* trigonal ordered InSe<sub>0.5</sub>S<sub>0.5</sub> (P3m1), As substituting for Se (As<sub>Se</sub>) (site 2 of 3), 1 in 9: SCAN+rVV10 (remark: doubtful: it includes the strain energy of another functional's geometry) substitution energy E<sub>sub</sub> 1.90 eV
* cubic Hf<sub>4</sub>Ru<sub>7</sub>Ge<sub>6</sub> (Im-3m), Nb substituting for Hf (Nb<sub>Hf</sub>), 1 in 8: r2SCAN meta-GGA substitution energy E<sub>sub</sub> 1.37 eV